* Ca7Al4Ge6 (#38): DFT-r2SCAN net magnetic moment μ 0.00 μ_B/atom
* Se16O31 (#5): G0W0 from r2SCAN, before the exciton one-shot GW bandgap before subtracting the exciton binding energy 3.58 eV